γ′-Ni$_3$Al in Pm-3m, $\mathrm{Cu_{Al}}$, 1 out of 8 | HSE06 hybrid DFT | density of states within about 0.4 eV of the Fermi energy 0.265 states/eV per atom | spin polarization near the Fermi level -18.76 % | total magnetic moment per cell 9.947 μB | largest local magnetic moment (spin contribution) 0.549 μB
Cu2Sb-type MnAlGe in P4/nmm, Sn substituting for Ge, 25% Sn | mBEEF | density of states within about 0.4 eV of the Fermi energy 0.408 states/eV per atom | spin polarization near the Fermi level 14.83 % | total magnetic moment per cell 8.877 μB | largest local magnetic moment (spin contribution) 2.403 μB
tetragonal YbPb intermetallic in P4/mmm | DFT (PBEsol) (remark: doubtful) | density of states within about 0.4 eV of the Fermi energy 3.971 states/eV per atom
monoclinic Ba$_6$PdAg$_5$ intermetallic in C2/m, $\mathrm{Pd_{i}}^{×}$, 36-atom simulation cell | WC | density of states within about 0.4 eV of the Fermi energy 0.709 states/eV per atom
trigonal As1 B2 In1 P2 in P3m1, $\mathrm{Ge_{As}}$, 1 out of 4 | DFT (PBEsol) | density of states within about 0.4 eV of the Fermi energy 0.166 states/eV per atom
La2ZnVO6 in R-3, neutral V-on-La antisite, 30-atom cell | DFT (PBEsol) | density of states within about 0.4 eV of the Fermi energy 0.378 states/eV per atom | spin polarization near the Fermi level 89.98 % | total magnetic moment per cell 5 μB | largest local magnetic moment (spin contribution) 1.608 μB
La6TiNbBi10 in P-31m | vdW-DF2 | density of states within about 0.4 eV of the Fermi energy 0.614 states/eV per atom
monoclinic scandium bismuth selenide (Sc$_4$BiSe$_2$) in P2$_1$/m, $\mathrm{V_{Bi}}^{×}$, 28-atom simulation cell | HSE06 hybrid DFT | density of states within about 0.4 eV of the Fermi energy 0.533 states/eV per atom
hexagonal BaSr intermetallic in P6$_3$/mmc | r2SCAN meta-GGA | density of states within about 0.4 eV of the Fermi energy 1.482 states/eV per atom
tetragonal Rh$_2$Pt intermetallic in I4/mmm, $\mathrm{V_{Rh}}^{×}$, 27-atom simulation cell | HSE06 hybrid DFT | density of states within about 0.4 eV of the Fermi energy 0.943 states/eV per atom
tetragonal barium iridium silicide (BaIr$_4$Si$_4$) in I4/m | HSE06 hybrid DFT | density of states within about 0.4 eV of the Fermi energy 0.223 states/eV per atom
orthorhombic CoNi$_3$Al$_4$ intermetallic in Pmmm | OFR2 | density of states within about 0.4 eV of the Fermi energy 0.507 states/eV per atom
tetragonal Cu2 In2 Ni1 Pd1 Zr2 in P-4m2, $\mathrm{Li_{Cu}}$ (site 2 of 2), 1 out of 8 | DFT (PBEsol) | density of states within about 0.4 eV of the Fermi energy 0.422 states/eV per atom
tetragonal FePd$_3$ intermetallic in I4/mmm, $\mathrm{Pd_{Fe}}^{×}$, 32-atom simulation cell | DFT (PBEsol) | density of states within about 0.4 eV of the Fermi energy 0.961 states/eV per atom | spin polarization near the Fermi level -28.38 % | total magnetic moment per cell 29.34 μB | largest local magnetic moment (spin contribution) 3.312 μB
rhombohedral C1 Nb2 Sb1 in R-3m, $\mathrm{Ge_{Sb}}$, 1 out of 13 | HSEsol | density of states within about 0.4 eV of the Fermi energy 0.503 states/eV per atom
Ca2PdPtIn in C2 | HSE06 hybrid DFT | density of states within about 0.4 eV of the Fermi energy 0.309 states/eV per atom | E$_{mix}$ (ref. Ca$_2$Pt$_2$In and Ca$_2$Pd$_2$In, both C2/c) -1.859 meV/atom
ZrSn3S5Te3 in P3m1, I substituting for S (site 1 of 5), 1 in 15 | rVV10 | density of states within about 0.4 eV of the Fermi energy 0.374 states/eV per atom
orthorhombic LaZnAl intermetallic in Pnma, $\mathrm{O_{i}}^{×}$, 24-atom simulation cell | vdW-DF3-opt1 | density of states within about 0.4 eV of the Fermi energy 0.541 states/eV per atom
SrCu4As2 in P42/mnm | DFT (PBEsol) | density of states within about 0.4 eV of the Fermi energy 0.255 states/eV per atom
Hf3Zr5C4S2O2 in Pm | r2SCAN meta-GGA | density of states within about 0.4 eV of the Fermi energy 0.267 states/eV per atom | E$_{mix}$ (ref. Zr$_4$C$_2$SO and Hf$_4$C$_2$SO, both R-3m) -1.696 meV/atom
Rh2PdZn9 in P4/mmm, neutral Pd vacancy, 48-atom cell | vdW-DF-C09 | density of states within about 0.4 eV of the Fermi energy 0.359 states/eV per atom
orthorhombic Pd$_3$Cu$_3$Au$_2$ intermetallic in Cmmm | OFR2 | density of states within about 0.4 eV of the Fermi energy 0.548 states/eV per atom
monoclinic YPd$_6$Cu$_6$ intermetallic in C2/m, $\mathrm{In_{Pd}}$ (site 3 of 3), 1 out of 12 | DFT (PBEsol) | density of states within about 0.4 eV of the Fermi energy 0.371 states/eV per atom
tetragonal MgFe$_4$Sn$_6$ intermetallic in I-42m | r²SCAN+rVV10 | density of states within about 0.4 eV of the Fermi energy 0.563 states/eV per atom | spin polarization near the Fermi level -21.60 % | largest local magnetic moment (spin contribution) 2.412 μB